DFT results

compound, system, theory, remark, net Bader charge of the reacting Si atom at the TS [e], net Bader charge of the reacting H atom at the TS [e]
"methylated a-SiO2 representing SiOCH, with surface densities of 2.8 nm⁻² for Si-CH3 and 1.4 nm⁻² for OH", "reaction C5H9O2* + H* → tBuCOOH at a full inhibitor layer of pivalic acid (bound by tBuCOOH + OH* → C5H9O2* + H2O; 0.7 per nm²), 1.45 nm² cell", r2SCAN+rVV10, one patch of a glass that a learned potential made; the saddle may be that of another motion; the slab may have a lower form, 3.33, 0.60